Simulation summary

Within transition-state theory on rev-vdW-DF2//r2SCAN+rVV10, the reaction O-Ta(NMe2)4* + H → O-Ta(NMe2)3* + HNMe2 (ligand's removal by a hydrogen atom; following O-H* + Ta(NMe2)5 → O-Ta(NMe2)4* + HNMe2; the grafted Ta is bonded to one O of the surface) on α-cristobalite SiO2(101) with 4.9 single silanols per nm² (1.63 nm² cell) (remark: not checked against measurements; an electron probably moves on adsorption; the surface has already gained unpaired spins) is found to have a log10 of the rate constant of crossing the barrier in s⁻¹ (from the adsorbed state, 100 °C) of 9.1, a log10 of the rate constant of crossing the barrier in s⁻¹ (from the adsorbed state, 200 °C) of 10.0, a log10 of the rate constant of crossing the barrier in s⁻¹ (from the adsorbed state, 300 °C) of 10.6 and a log10 of the rate constant of crossing the barrier in s⁻¹ (from the adsorbed state, 400 °C) of 11.0.
The reaction P(SiH3)3(g) → P(SiH3)2* + SiH3* (dissociative adsorption) at two bonded surface atoms (bare Si and bare Si) on Si(110) surface with all other surface sites capped by H (periodic surface cell, 1.25 nm²) was studied in transition-state theory on HSE06-D3(BJ)//r2SCAN+rVV10 (remark: r2SCAN+rVV10 missed its lab check on barriers), where its log10 of the rate constant of crossing the barrier in s⁻¹ (from the adsorbed state, 400 °C) equals 11.5, its log10 of the rate constant of crossing the barrier in s⁻¹ (from the adsorbed state, 600 °C) equals 11.8, its log10 of the rate constant of crossing the barrier in s⁻¹ (from the adsorbed state, 800 °C) equals 11.9 and its log10 of the rate constant of crossing the barrier in s⁻¹ (from the adsorbed state, 1000 °C) equals 12.1.